Computed values

Q: What does r²SCAN give for NaHg2InO4 (P-3m1)?
A: The density is 7.86 g/cm³, the energy above competing phases is 230 meV/atom, the cohesive energy is 2.88 eV/atom and the states at Fermi level is 0.26 per eV per atom.

Q: What does r²SCAN give for tetragonal CeTh2O6 (I4/mmm)?
A: The density is 9.07 g/cm³, the energy above competing phases is 7 meV/atom and the cohesive energy is 7.68 eV/atom.

Q: What does r2SCAN+rVV10 give for monoclinic LiAuI4 (P21/c)?
A: The density is 5.93 g/cm³, the energy above competing phases is -16 meV/atom and the cohesive energy is 2.38 eV/atom.

Task: estimate the r²SCAN result for Li5AuO4 (C2/m).
Answer: density 4.85 g/cm³, energy above competing phases -17 meV/atom and cohesive energy 3.93 eV/atom